Calculated properties

hybrid DFT (HSE06) run on wurtzite gallium nitride, P(N)–Mn(Ga) pair, charge +2, spin 1, about C3v symmetry, nucleus: N with 1 Mn at 1.80 Å and 3 Ga at 2.02 to 2.04 Å, 1.8 Å from the atom with the most spin, mean of 3 alike finished: ¹⁴N isotropic hyperfine coupling constant = -4.18 MHz, dipolar hyperfine coupling T of ¹⁴N (A∥ = A_iso + 2T) = -2.57 MHz, ¹⁴N quadrupole coupling constant e²qQ/h = 0.79 MHz, electric field gradient asymmetry parameter = 0.70, Voronoi spin population of the atom = -0.086 electrons, spin-up minus spin-down s occupation in the atom's PAW sphere = -0.005 electrons
G0W0@ωB97X-D3(BJ)//ωB97X-D3(BJ) run on gaseous SH(OMe), name: hydrido(methoxo)sulfur finished: ionization energy of occupied level 7, counted from the highest, degenerate levels grouped = 17.1 eV
DFT (r2SCAN) run on a-In-Ga-O (cation ratio In:Ga = 1:5), 60 Ga atoms, melt-quench model no. 7, without defects (remark: not checked against measurements; a learned potential made the glass) finished: site-to-site standard deviation of the initial-state gallium 1s core-level shift = 0.32 eV, lowest initial-state Ga 1s core-level shift (CLS) with respect to the mean binding energy = -0.68 eV, highest initial-state Ga 1s binding energy minus the mean for the same atoms = 0.85 eV
DFT (r2SCAN) run on amorphous In-Ga-Zn oxide (In:Ga:Zn = 2:1:2), O atom (bonded to 1 In, 1 Ga and 1 Zn; 2.73 Å from the defect) at an O vacancy (charge 0; the missing O was bonded to 1 In, 1 Ga and 1 Zn; nearest metals Ga at 1.7 Å, Zn at 1.8 Å, Zn at 2.6 Å, In at 2.9 Å and Ga at 3.7 Å) (remark: such values missed their lab check; a learned potential made the glass) finished: electric quadrupole coupling constant C_Q of the O-17 nucleus = 5.49 MHz, quadrupolar asymmetry parameter ηQ = 0.49
harmonic transition-state theory on rev-vdW-DF2 run on dissociation of adsorbed MoO2Cl2 into adsorbed MoOCl2 and O on NH-precovered Mo(321) (12.6 NH per nm²), 1.11 nm² of surface per periodic cell (remark: this method missed its lab check on clean surfaces' barriers; a bond is so stretched that an adsorbate may be little more than its pieces; it may split as it lands; the barrier may be far too high, as the path may not begin at the reactant's lowest pose; the layer rearranges into a higher form than its reference, and a lower one may exist; the barrier may be far too high, as the top wasn't joined to the reactant; no saddle, as the path falls straight to the products; may be too fast, as any rise to the separated fragments isn't counted) finished: log10 of the forward rate constant in s⁻¹ at 200 °C = 5.3, log10 of the forward rate constant in s⁻¹ at 300 °C = 6.6, log10 of the forward rate constant in s⁻¹ at 400 °C = 7.5
HSE06 ΔSCF on r²SCAN+rVV10 geometries run on α-cristobalite SiO2 (101) with silanol number αOH = 4.9 nm⁻² (single silanols), C atom (in C12H14O3Y; bonded to H, 2 C and Y; one of 6 alike) of the adsorbed product of the step O-Y(MeCp)2* + O3 → O-Y(MeCp)(MeCpO3)* (earlier: Y(MeCp)3 binds at O-H and loses MeCp as MeCpH), 0.61 nm⁻² coverage (remark: its lab check passed, but had no case like this; the product may have lower forms) finished: BE(C 1s) relative to E_vac of the surface prior to adsorption (single-line experimental calibration) = 289.22 eV
DFT (r2SCAN) run on amorphous In-Ga-Zn oxide (In:Ga:Zn = 4:1:1), O atom (bonded to 3 In and 1 Ga; to 4 In and 1 Ga without the defect; 2.55 Å from the defect) at an O vacancy holding two H (charge +2; as one H on metal and a hydroxyl; the missing O was bonded to 3 In; nearest metals In at 2.1 Å, In at 2.1 Å, In at 2.2 Å, In at 3.0 Å and In at 3.5 Å) (remark: such values missed their lab check; a learned potential made the glass; the structure isn't a minimum in HSE06) finished: electric quadrupole coupling constant C_Q of the O-17 nucleus = 2.88 MHz, quadrupolar asymmetry parameter ηQ = 0.58
harmonic transition-state theory on rev-vdW-DF2 run on the reaction Rh(CH2CHCH2)(CO)2* → Rh(CH2CHCH)(CO)2* + H* on Al/Rh-terminated RhAl(110) precovered with 4.0 C2H5 per nm², 1.01 nm² cell (remark: this method missed its lab check on clean surfaces' barriers; the barrier may be too high, as the path starts above the reactants' lowest state; the layer rearranges into a higher form than its reference, and a lower one may exist; may be too fast, as any rise to the separated fragments isn't counted) finished: log10 γ (reaction probability per gas-phase collision with the surface, no blocking by the layer, 300 °C) = 0.0
rev-vdW-DF2 run on adsorbed H2 reacting with adsorbed Cl to give adsorbed HCl plus adsorbed H on the Al/Co-terminated (110) surface of CoAl precovered with 7.7 Cl per nm², 0.91 nm² of surface per periodic cell (remark: DFT didn't follow the whole path) finished: H–H separation in the transition state of the bond undergoing scission = 0.76 angstrom, H-Cl bond length in the transition state (forming bond) = 2.70 angstrom, imaginary frequency of the transition state (magnitude, rigid slab) = 349 cm-1, net adsorbate charge at the transition state from Bader analysis = -0.75 e, ZPE(TS) − ZPE(reactant state) = 0.07 eV
rev-vdW-DF2 run on single Ni atom adsorbed on clean ZrN(100) (remark: the same calculation in r2SCAN+rVV10 missed its lab check on metal adatoms; the program warned about an electronic state) finished: Ead, free-atom reference (negative for exothermic adsorption) = -3.476 eV
HSE06 ΔSCF on r²SCAN+rVV10 geometries run on bare monoclinic ZrO2(-111), surface Zr atom (bonded to 6 O, and to O of the adsorbate; 1.3 Å below the adsorbate-free surface's top heavy atom) beside intact adsorbed CO2, coverage 0.75 per nm² (remark: its lab check passed, but had no case like this; its calibration, in a metal, may not carry over; less sure for a transition metal in a compound) finished: BE(Zr 3d5/2) relative to E_vac of the surface prior to adsorption (single-line experimental calibration) = 186.86 eV
harmonic transition-state theory on rev-vdW-DF2 run on the reaction RuF5* + Al* → RuF4* + AlF* on Al/Ru-terminated RuAl(110) (remark: this method missed its lab check on barriers) finished: common logarithm of the rate constant of the forward reaction in s⁻¹ per site, at 200 °C and unit coverages = 13.0, common logarithm of the rate constant of the forward reaction in s⁻¹ per site, at 300 °C and unit coverages = 13.1, common logarithm of the rate constant of the forward reaction in s⁻¹ per site, at 400 °C and unit coverages = 13.1, log10 of the reverse reaction rate per site in s⁻¹ at unit coverages and 300 °C = -5.4
ωB97M-V/SMD//B3LYP-D4 run on the aqueous cleavage of the Ti-N bond of TiF3-NH2 (a cluster model of the oxidised surface of a nitride of Ti) by HF2⁻, 3 further explicit waters, etchant at 1 mol/L, a path on which the metal first binds the new group (remark: this method missed its lab check; includes the metal's uptake of water; the metal may hold too few waters) finished: ΔG(separated reactants → reactant complex) at 25 °C = -100.4 kJ/mol, Gibbs energy of activation Δ‡G for TS1 measured from the isolated reactants (formation of the Ti-F bond, 25 °C) = -62.8 kJ/mol, Gibbs free energy of the intermediate (bond intact, new non-water ligand on the metal) relative to the separated reactants at 25 °C = -122.6 kJ/mol, Gibbs energy at 25 °C of the second transition state, where the titanium–nitrogen bond breaks, referenced to infinitely separated reactants = -77.1 kJ/mol, relative free energy of the product complex (PC) at 25 °C, with the sum of the isolated reactants set to zero = -154.8 kJ/mol
TASK on r²SCAN+rVV10 geometries run on 2H-WSe2 (P63/mmc) with Br on 2.08% of the Se sites (6.7×10²⁰ cm⁻³), bulk layered crystal, periodic array of neutral dopants, at the undoped r2SCAN+rVV10 lattice, no spin-orbit coupling (remark: not checked against measurements) finished: energy of the conduction valley at 0.25 along K→H above the CBM, undoped host = 0.096 eV, variation with doping of Ec − E_CBM for the valley at 0.25 of the way from K to H = 0.103 eV, depth of the K hole valley below the top of the valence band in the undoped host = 0.222 eV, doping-induced change in the energy separation between the valence band maximum and the valence valley at K = -0.008 eV
RPBE//rev-vdW-DF2 run on the reaction Rh(C2H4)2(Cp)* + O* → Rh(C2H4)2* + cyclo[CH(O)CHCHCHCH]* on Rh(111) precovered with 5.1 O per nm², 1.57 nm² cell (remark: only an estimate, as no saddle converged) finished: activation energy Ea (reference: reactants adsorbed separately) = 1.57 eV
r²SCAN+rVV10 run on initially bare β-Si3N4(10-10), after adsorbing 4.5 HBr per nm², 1.32 nm² cell (remark: a rebuilt layer, which a real surface needn't reach) finished: pre-modification mean Bader charge of surface N that becomes bonded to 1 added H = -2.28 e, q_N from Bader analysis, averaged over surface N with 1 bonded added H, after modification = -2.01 e, mean N–Si back-bond length before modification, for back bonds that stay intact, surface N bonded to 1 of the added H = 1.614 angstrom, average length of the unbroken N–Si back bonds after surface modification, for surface N atoms with 1 added H attached = 1.706 angstrom
optB88-vdW on rev-vdW-DF2 geometries run on bare NiAl(110), ordered monolayer of the phosphonic acid C6H2F5O3P (R-PO(OH)2 → RPO3H* + ½ H2, R = pentafluorophenyl), 3.46 molecules per nm², 2 per cell (remark: this kind of calculation missed its lab check; such changes were mostly too negative; noisy by about 0.05 eV) finished: change in work function after coating (Δφ) = -0.35 eV
rev-vdW-DF2//r²SCAN+rVV10 run on surface-fluorinated bixbyite Y2O3(111) (F coverage: 3.1 atoms/nm²), reaction Y* + F* + HNMe2(g) → Y(NMe2)* + HF(g) at a top Y atom (originally bonded to 3 O and 3 F), simulation cell with a 1.94 nm² cross-section parallel to the surface (remark: not checked against measurements) finished: ligand-uptake reaction energy = 2.01 eV
G0W0@ωB97X-D3(BJ)//ωB97X-D3(BJ) run on gaseous Y(NH2)3, name: triamidoyttrium (remark: not checked against measurements) finished: ionization energy of occupied level 7, counted from the highest, degenerate levels grouped = 31.6 eV
DD-PBE0 on HSE06 geometries run on monoclinic hafnium oxide, Zr(Hf)–Ti(Hf) pair, charge +1, spin 1/2, about C1 symmetry, nucleus: Hf with 7 O at 2.03 to 2.27 Å, 2.27 Å from the atom with the most spin (remark: hardly checked against measurements for such a metal; the isotropic part lacks core polarization) finished: isotropic component of the ¹⁷⁷Hf hyperfine tensor = -12.3 MHz, ¹⁷⁷Hf anisotropic hyperfine parameter b (A∥ = a + 2b) = -0.58 MHz
transition-state theory on RPBE with PBEsol's prefactor run on O/W(211) (single adatom) (remark: the same calculation in r2SCAN+rVV10 missed its lab check on barriers) finished: k_hop per path along the easiest direction (T = 25 °C) = 0.26 s⁻¹, k_hop per path along the easiest direction (T = 100 °C) = 140 s⁻¹, k_hop per path along the easiest direction (T = 250 °C) = 190000 s⁻¹, k_hop per path along the easiest direction (T = 400 °C) = 1e+07 s⁻¹
HSE06 + a hydrogenic model with r²SCAN's band mass run on ordered InAs0.25P0.75 [P-43m, no. 215], I(P) defect, chemically ordered alloy finished: transition level ε(2+/1+) measured from the VBM = 1.12 eV, transition level ε(2+/1+) measured down from the CBM = 0.03 eV, transition level ε(1+/0) measured from the VBM = 1.15 eV, transition level ε(1+/0) measured down from the CBM = 0.00 eV
r²SCAN+rVV10 run on magnesium and hafnium co-doped GaN, hexagonal BN-like polymorph with planarity enforced, 16.7% and 16.7% of cation sites respectively, epitaxially strained to the (0001) plane of the wurtzite phase at -2% biaxial strain, single Ga32Mg8Hf8N48 SQS finished: Ga effective coordination number = 3.1, mean bond length at Ga sites = 1.833 angstrom, Mg effective coordination number = 3.4, mean bond length at Mg sites = 1.951 angstrom, Hf effective coordination number = 4.0, mean bond length at Hf sites = 2.011 angstrom
HISS run on monoclinic gallium oxide, Re(Ga) defect, gallium site having 4 oxygen neighbours, mean distance 1.84 Å, excess of spin-up over spin-down worth 0 μB at charge +4 and 1 μB at charge +3, charge +3 relaxed to a metastable form (remark: such values missed their lab check) finished: lattice relaxation energy in charge state +4, starting from the relaxed structure of charge state +3 = 1.47 eV, lattice relaxation energy in charge state +3, starting from the relaxed structure of charge state +4 = 1.71 eV